PbO2 [Pnma]; DFT-HSE06; density of states within about 0.4 eV of the Fermi energy: 0.095 states/eV per atom
SrRhCoSi2 [I-4m2, #119]; AM05; density of states within about 0.4 eV of the Fermi energy: 0.481 states/eV per atom
wurtzite-stannite copper zinc silicon selenide, Cd dopant on a Zn site, 1 in 4; PET-OMat-S (machine-learned potential); ΔE_sub: 0.18 eV
HfZrSe3Te [C2/m, #12], two-dimensional structure, 2 layers; HSE06+D3; cleavage energy Ecl: 0.26 J m⁻²
LaCu7O12 [Im-3], neutral O interstitial, 40-atom cell, from the pure elements; MACE-MPA-0 (machine-learned potential); formation energy E_f: 1.98 eV
NbNi [P4/mmm, #123]; DFT-r2SCAN; calculated band gap Eg: 0.00 eV
hexagonal GaTe [P63/mmc], Au substituting for Te, 1 in 16; PET-OMat-S+D3(BJ) (machine-learned potential); ΔE_sub: 1.68 eV
LiAgGa2S4 [I-42m, #121], Sn dopant on a Ga site, 1 in 8; DFT (LDA) (remark: doubtful); net spin magnetic moment per cell: 0.095 μB; largest local magnetic moment (spin contribution): 0.022 μB
TiP4 [Cmmm, #65]; DFT-PBEsol; θD^el: 573.2 K
MgZnS2 [P-4m2, #115], Ga dopant on a Mg site, 1 in 8; DFT-r2SCAN; net spin magnetic moment per cell: 0.991 μB; largest local magnetic moment (spin contribution): 0.271 μB
NbOI3 [C2], Mo substituting for Nb, 1 in 6; DFT-r2SCAN (remark: doubtful: the result may have an error that comes from the set-up or the analysis); largest local magnetic moment (spin contribution): 0.475 μB
TiSi7C8 [Cm, #8]; r2SCAN+D3(BJ); calculated widest DOS gap near the Fermi level EF: 1.901 eV; calculated gap between the highest occupied and lowest unoccupied levels: 1.901 eV